First-principles data

| formula | space group | system | method | remark | result |
|---|---|---|---|---|---|
| monoclinic Ba₆OSe₃S₂ | No. 12 | holes | HSE06 with spin–orbit coupling | - | absolute Seebeck coefficient S(T = 600 K) at doping level N = 1e+18 cm⁻³ 644 μV K⁻¹; absolute Seebeck coefficient S(T = 600 K) at doping level N = 1e+19 cm⁻³ 447 μV K⁻¹; absolute Seebeck coefficient S(T = 600 K) at doping level N = 1e+20 cm⁻³ 264 μV K⁻¹; absolute Seebeck coefficient S(T = 600 K) at doping level N = 1e+21 cm⁻³ 127 μV K⁻¹ |
| tetragonal BiMgO₂F | No. 99 | electrons | HSE06 with spin–orbit coupling | - | absolute Seebeck coefficient S(T = 600 K) at doping level N = 1e+18 cm⁻³ -488 μV K⁻¹; absolute Seebeck coefficient S(T = 600 K) at doping level N = 1e+19 cm⁻³ -291 μV K⁻¹; absolute Seebeck coefficient S(T = 600 K) at doping level N = 1e+20 cm⁻³ -113 μV K⁻¹ |
| cristobalite-type BPO4 | I-4 | electrons | r2SCAN with spin–orbit coupling | - | absolute Seebeck coefficient S(T = 600 K) at doping level N = 1e+18 cm⁻³ -509 μV K⁻¹; absolute Seebeck coefficient S(T = 600 K) at doping level N = 1e+19 cm⁻³ -313 μV K⁻¹; absolute Seebeck coefficient S(T = 600 K) at doping level N = 1e+20 cm⁻³ -136 μV K⁻¹ |
| tetragonal Al₂BiAs | No. 122 | holes | r2SCAN with spin–orbit coupling | The undoped crystal's own electrons and holes change the coefficient by 10 μV/K or more up to 10¹⁸ per cm³ at 900 K, and the second set's often at heavier doping and lower temperature too. Those values hang on the gap, and on giving electrons and holes the same relaxation time. r2SCAN usually makes a gap too narrow. HSE06 gives these bands a gap of 1.08 eV | absolute Seebeck coefficient S(T = 600 K) at doping level N = 1e+18 cm⁻³ 543 μV K⁻¹; absolute Seebeck coefficient S(T = 600 K) at doping level N = 1e+19 cm⁻³ 350 μV K⁻¹; absolute Seebeck coefficient S(T = 600 K) at doping level N = 1e+20 cm⁻³ 178 μV K⁻¹; absolute Seebeck coefficient S(T = 600 K) at doping level N = 1e+21 cm⁻³ 65 μV K⁻¹ |
| takedaite (Ca₃(BO₃)₂) | - | holes | HSE06 with spin–orbit coupling | - | absolute Seebeck coefficient S(T = 600 K) at doping level N = 1e+18 cm⁻³ 736 μV K⁻¹; absolute Seebeck coefficient S(T = 600 K) at doping level N = 1e+19 cm⁻³ 538 μV K⁻¹; absolute Seebeck coefficient S(T = 600 K) at doping level N = 1e+20 cm⁻³ 341 μV K⁻¹; absolute Seebeck coefficient S(T = 600 K) at doping level N = 1e+21 cm⁻³ 152 μV K⁻¹ |
| orthorhombic KNaTe | No. 62 | holes | r2SCAN with spin–orbit coupling | - | absolute Seebeck coefficient S(T = 600 K) at doping level N = 1e+18 cm⁻³ 662 μV K⁻¹; absolute Seebeck coefficient S(T = 600 K) at doping level N = 1e+19 cm⁻³ 465 μV K⁻¹; absolute Seebeck coefficient S(T = 600 K) at doping level N = 1e+20 cm⁻³ 273 μV K⁻¹; absolute Seebeck coefficient S(T = 600 K) at doping level N = 1e+21 cm⁻³ 106 μV K⁻¹ |
| CdZnSe2 | P-4m2 | holes | HSE06 with spin–orbit coupling | - | absolute Seebeck coefficient S(T = 600 K) at doping level N = 1e+18 cm⁻³ 585 μV K⁻¹; absolute Seebeck coefficient S(T = 600 K) at doping level N = 1e+19 cm⁻³ 390 μV K⁻¹; absolute Seebeck coefficient S(T = 600 K) at doping level N = 1e+20 cm⁻³ 214 μV K⁻¹; absolute Seebeck coefficient S(T = 600 K) at doping level N = 1e+21 cm⁻³ 86 μV K⁻¹ |
| trigonal BiAlTeO₆ | No. 163 | holes | r2SCAN with spin–orbit coupling | - | absolute Seebeck coefficient S(T = 600 K) at doping level N = 1e+18 cm⁻³ 606 μV K⁻¹; absolute Seebeck coefficient S(T = 600 K) at doping level N = 1e+19 cm⁻³ 409 μV K⁻¹; absolute Seebeck coefficient S(T = 600 K) at doping level N = 1e+20 cm⁻³ 224 μV K⁻¹; absolute Seebeck coefficient S(T = 600 K) at doping level N = 1e+21 cm⁻³ 107 μV K⁻¹ |
| CuInTe2 | I-42d | electrons | HSE06 with spin–orbit coupling | - | absolute Seebeck coefficient S(T = 600 K) at doping level N = 1e+18 cm⁻³ -283 μV K⁻¹; absolute Seebeck coefficient S(T = 600 K) at doping level N = 1e+19 cm⁻³ -134 μV K⁻¹; absolute Seebeck coefficient S(T = 600 K) at doping level N = 1e+20 cm⁻³ -111 μV K⁻¹ |
| KLiBeF4 | P63 | holes | r2SCAN with spin–orbit coupling | The holes are so heavy that they may hop rather than move in bands, which the calculation assumes | absolute Seebeck coefficient S(T = 600 K) at doping level N = 1e+18 cm⁻³ 865 μV K⁻¹; absolute Seebeck coefficient S(T = 600 K) at doping level N = 1e+19 cm⁻³ 667 μV K⁻¹; absolute Seebeck coefficient S(T = 600 K) at doping level N = 1e+20 cm⁻³ 468 μV K⁻¹; absolute Seebeck coefficient S(T = 600 K) at doping level N = 1e+21 cm⁻³ 268 μV K⁻¹ |
| CdZnTe2 | I-42d | electrons | HSE06 with spin–orbit coupling | - | absolute Seebeck coefficient S(T = 600 K) at doping level N = 1e+18 cm⁻³ -303 μV K⁻¹; absolute Seebeck coefficient S(T = 600 K) at doping level N = 1e+19 cm⁻³ -131 μV K⁻¹ |
| IrPTe | P213 | holes | r2SCAN with spin–orbit coupling | The undoped crystal's own electrons and holes change the coefficient by 10 μV/K or more up to 10¹⁸ per cm³ at 900 K, and the second set's often at heavier doping and lower temperature too. Those values hang on the gap, and on giving electrons and holes the same relaxation time. r2SCAN usually makes a gap too narrow. HSE06 gives these bands a gap of 1.45 eV | absolute Seebeck coefficient S(T = 600 K) at doping level N = 1e+18 cm⁻³ 635 μV K⁻¹; absolute Seebeck coefficient S(T = 600 K) at doping level N = 1e+19 cm⁻³ 437 μV K⁻¹; absolute Seebeck coefficient S(T = 600 K) at doping level N = 1e+20 cm⁻³ 247 μV K⁻¹; absolute Seebeck coefficient S(T = 600 K) at doping level N = 1e+21 cm⁻³ 94 μV K⁻¹ |
| monoclinic Mg₂HfTiN₄ | No. 10 | holes | HSE06 with spin–orbit coupling | - | absolute Seebeck coefficient S(T = 600 K) at doping level N = 1e+18 cm⁻³ 608 μV K⁻¹; absolute Seebeck coefficient S(T = 600 K) at doping level N = 1e+19 cm⁻³ 412 μV K⁻¹; absolute Seebeck coefficient S(T = 600 K) at doping level N = 1e+20 cm⁻³ 237 μV K⁻¹; absolute Seebeck coefficient S(T = 600 K) at doping level N = 1e+21 cm⁻³ 117 μV K⁻¹ |
| trigonal WMo₂Se₄S₂ | No. 156 | holes | r2SCAN with spin–orbit coupling | The undoped crystal's own electrons and holes change the coefficient by 10 μV/K or more up to 10¹⁹ per cm³ at 900 K, and the second set's often at heavier doping and lower temperature too. Those values hang on the gap, and on giving electrons and holes the same relaxation time. r2SCAN usually makes a gap too narrow. HSE06 gives these bands a gap of 1.13 eV | absolute Seebeck coefficient S(T = 600 K) at doping level N = 1e+18 cm⁻³ 594 μV K⁻¹; absolute Seebeck coefficient S(T = 600 K) at doping level N = 1e+19 cm⁻³ 401 μV K⁻¹; absolute Seebeck coefficient S(T = 600 K) at doping level N = 1e+20 cm⁻³ 222 μV K⁻¹; absolute Seebeck coefficient S(T = 600 K) at doping level N = 1e+21 cm⁻³ 91 μV K⁻¹ |
| rhombohedral Zn₂InSbO₆ | No. 146 | holes | r2SCAN with spin–orbit coupling | - | absolute Seebeck coefficient S(T = 600 K) at doping level N = 1e+18 cm⁻³ 843 μV K⁻¹; absolute Seebeck coefficient S(T = 600 K) at doping level N = 1e+19 cm⁻³ 645 μV K⁻¹; absolute Seebeck coefficient S(T = 600 K) at doping level N = 1e+20 cm⁻³ 447 μV K⁻¹; absolute Seebeck coefficient S(T = 600 K) at doping level N = 1e+21 cm⁻³ 251 μV K⁻¹ |
| rhombohedral Bi₃O₃S | No. 148 | holes | r2SCAN with spin–orbit coupling | The undoped crystal's own electrons and holes change the coefficient by 10 μV/K or more up to 10²¹ per cm³ at 300 K, up to 10²¹ at 600 K and up to 10²¹ at 900 K, and the second set's often at heavier doping and lower temperature too. Those values hang on the overlap, and on giving electrons and holes the same relaxation time. r2SCAN can close a real gap. HSE06 gives these bands no gap | absolute Seebeck coefficient S(T = 600 K) at doping level N = 1e+18 cm⁻³ 4 μV K⁻¹; absolute Seebeck coefficient S(T = 600 K) at doping level N = 1e+19 cm⁻³ 4 μV K⁻¹; absolute Seebeck coefficient S(T = 600 K) at doping level N = 1e+20 cm⁻³ 5 μV K⁻¹; absolute Seebeck coefficient S(T = 600 K) at doping level N = 1e+21 cm⁻³ 14 μV K⁻¹ |
| orthorhombic CaBi₂O₅ | No. 63 | holes | r2SCAN with spin–orbit coupling | The undoped crystal's own electrons and holes change the coefficient by 10 μV/K or more up to 10²¹ per cm³ at 300 K, up to 10²¹ at 600 K and up to 10²¹ at 900 K, and the second set's often at heavier doping and lower temperature too. Those values, of which some even have their sign reversed, hang on the overlap, and on giving electrons and holes the same relaxation time. r2SCAN can close a real gap. HSE06 gives these bands no gap | absolute Seebeck coefficient S(T = 600 K) at doping level N = 1e+18 cm⁻³ -5 μV K⁻¹; absolute Seebeck coefficient S(T = 600 K) at doping level N = 1e+19 cm⁻³ -5 μV K⁻¹; absolute Seebeck coefficient S(T = 600 K) at doping level N = 1e+20 cm⁻³ -5 μV K⁻¹; absolute Seebeck coefficient S(T = 600 K) at doping level N = 1e+21 cm⁻³ -7 μV K⁻¹ |
| monoclinic LaCuSe₂ | No. 14 | holes | HSE06 with spin–orbit coupling | - | absolute Seebeck coefficient S(T = 600 K) at doping level N = 1e+18 cm⁻³ 506 μV K⁻¹; absolute Seebeck coefficient S(T = 600 K) at doping level N = 1e+19 cm⁻³ 312 μV K⁻¹; absolute Seebeck coefficient S(T = 600 K) at doping level N = 1e+20 cm⁻³ 150 μV K⁻¹; absolute Seebeck coefficient S(T = 600 K) at doping level N = 1e+21 cm⁻³ 70 μV K⁻¹ |
| ZnSb2O6 | P42/mnm | holes | r2SCAN with spin–orbit coupling | - | absolute Seebeck coefficient S(T = 600 K) at doping level N = 1e+18 cm⁻³ 802 μV K⁻¹; absolute Seebeck coefficient S(T = 600 K) at doping level N = 1e+19 cm⁻³ 603 μV K⁻¹; absolute Seebeck coefficient S(T = 600 K) at doping level N = 1e+20 cm⁻³ 405 μV K⁻¹; absolute Seebeck coefficient S(T = 600 K) at doping level N = 1e+21 cm⁻³ 208 μV K⁻¹ |
| monoclinic Ag₂HgSiTeS₃ | No. 8 | electrons | HSE06 with spin–orbit coupling | - | absolute Seebeck coefficient S(T = 600 K) at doping level N = 1e+18 cm⁻³ -386 μV K⁻¹; absolute Seebeck coefficient S(T = 600 K) at doping level N = 1e+19 cm⁻³ -199 μV K⁻¹; absolute Seebeck coefficient S(T = 600 K) at doping level N = 1e+20 cm⁻³ -79 μV K⁻¹ |
| YbClF | P4/nmm | holes | HSE06 with spin–orbit coupling | The holes are so heavy that they may hop rather than move in bands, which the calculation assumes | absolute Seebeck coefficient S(T = 600 K) at doping level N = 1e+18 cm⁻³ 1025 μV K⁻¹; absolute Seebeck coefficient S(T = 600 K) at doping level N = 1e+19 cm⁻³ 826 μV K⁻¹; absolute Seebeck coefficient S(T = 600 K) at doping level N = 1e+20 cm⁻³ 628 μV K⁻¹; absolute Seebeck coefficient S(T = 600 K) at doping level N = 1e+21 cm⁻³ 429 μV K⁻¹ |
| BaCa2O3 | P-3m1 | electrons | HSE06 with spin–orbit coupling | - | absolute Seebeck coefficient S(T = 600 K) at doping level N = 1e+18 cm⁻³ -633 μV K⁻¹; absolute Seebeck coefficient S(T = 600 K) at doping level N = 1e+19 cm⁻³ -435 μV K⁻¹; absolute Seebeck coefficient S(T = 600 K) at doping level N = 1e+20 cm⁻³ -243 μV K⁻¹; absolute Seebeck coefficient S(T = 600 K) at doping level N = 1e+21 cm⁻³ -86 μV K⁻¹ |
| PtGeSe | Pca21 | holes | HSE06 with spin–orbit coupling | - | absolute Seebeck coefficient S(T = 600 K) at doping level N = 1e+18 cm⁻³ 629 μV K⁻¹; absolute Seebeck coefficient S(T = 600 K) at doping level N = 1e+19 cm⁻³ 433 μV K⁻¹; absolute Seebeck coefficient S(T = 600 K) at doping level N = 1e+20 cm⁻³ 251 μV K⁻¹; absolute Seebeck coefficient S(T = 600 K) at doping level N = 1e+21 cm⁻³ 101 μV K⁻¹ |
| orthorhombic Rb₂TeSe₂ | No. 36 | electrons | HSE06 with spin–orbit coupling | - | absolute Seebeck coefficient S(T = 600 K) at doping level N = 1e+18 cm⁻³ -577 μV K⁻¹; absolute Seebeck coefficient S(T = 600 K) at doping level N = 1e+19 cm⁻³ -379 μV K⁻¹; absolute Seebeck coefficient S(T = 600 K) at doping level N = 1e+20 cm⁻³ -184 μV K⁻¹; absolute Seebeck coefficient S(T = 600 K) at doping level N = 1e+21 cm⁻³ -44 μV K⁻¹ |